DFT results

Q: What does rev-vdW-DF2 give for the band of the scissor of NH2 bonded to Si (2 modes per cell) at the reacting site after the step N-H* + SiMe3(NMe2) → N-SiMe3* + HNMe2 on (2×1)-reconstructed Si(100) surface with each dimer capped by one NH2 and one H and all NH2 on the same side of the row (simulation cell of 1.2 nm²) (remark: not checked against measurements; the product may have lower forms)?
A: The IIR per cell (E ⊥ surface) is 9.5 km/mol.

Q: What does r2SCAN+rVV10 give for the band of the antisymmetric Si-Cl stretch of Cl bonded to Si (mixed with the skeletal bend at Si bonded to three Cl and O; the lower in wavenumber of 2 such; one mode per cell) at the reacting site after the step O-H* + SiCl4 → O-SiCl3* + HCl on a-SiO2 surface at a coverage of 4.1 OH/nm² (simulation cell of 1.5 nm²) (remark: not checked against measurements; one small patch, and a learned potential made the glass; the product may have lower forms)?
A: The IIR per cell (E ⊥ surface) is 60 km/mol.